With DD-PBE0 on HSE06 geometries, we obtain for the Nb_Zr-Vac_O complex in monoclinic ZrO2 in P2_1/c, No. 14 (charge +2, spin 1/2, on the O site with 3 Zr at a mean 2.09 Å, about C1 symmetry, nucleus: Zr with 7 O at 2.05 to 2.28 Å, 3.4 Å from the atom with the most spin) (remark: hardly checked against measurements for such a metal; the isotropic part is numerically unsure by about 3 MHz; the isotropic part lacks core polarization) a ⁹¹Zr isotropic hyperfine coupling constant of -13.3 MHz.
With HSE06, we obtain for the Zr_Al-N_i complex in 2H-AlN (charge +1, spin 1/2, about C1 symmetry, nucleus: Zr with 6 N at 2.03 to 2.66 Å, part of the defect, 2.06 Å from the atom with the most spin) (remark: the isotropic part is numerically unsure by about 3 MHz; the isotropic part lacks core polarization) a ⁹¹Zr isotropic hyperfine coupling constant of 9.25 MHz.
Calculations on F on O's site next to Y on Zr's site in ZrSiO4 in I41/amd (charge +1, spin 1/2, about C1 symmetry, nucleus: Zr with 8 O at 2.07 to 2.31 Å, 2.2 Å from the atom with the most spin) with DD-PBE0 on HSE06 geometries (remark: the isotropic part is numerically unsure by about 3 MHz; the isotropic part lacks core polarization) yield a ⁹¹Zr isotropic hyperfine coupling constant of 10.6 MHz.